First-principles data

ZnTi3N2 (space group P6_3/mmc, No. 194), O at infinite dilution
functional: r²SCAN
heat of solution of O on N's site: -4.56 eV
heat of solution of O on N's site at saturation: 0.53 eV
change of volume by one atom of O on N's site: -0.9 Å³